formula  symmetry  functional  result
PdPaSi  P3m1  DFT (r2SCAN)  bare Drude plasma energy 2.70 eV; smallest eigenvalue of the unscreened plasma frequency tensor 2.03 eV; lowest bulk plasmon energy 7.90 eV; plasmonic quality factor −ε1/ε2 at 633 nm 0.05; percentage of solar radiation absorbed by an opaque slab 45 %; luminous transmittance of a 10 nm thick film 25 %
NiLa2Sb4  P-4m2  r²SCAN+rVV10  theoretical Eg^SOC 0.00 eV
FeGe2  Fm-3m  DFT (r2SCAN)  λ_dip (reflectance) 450 nm; reflectance at the dip 50 %
L12 Fe3Al  Pm-3m  DFT (r2SCAN)  EFG Vzz (Fe) -5.13 ×10²¹ V/m²; Fe quadrupolar asymmetry parameter ηQ 0.00; EFG Vzz (Al) 0.00 ×10²¹ V/m²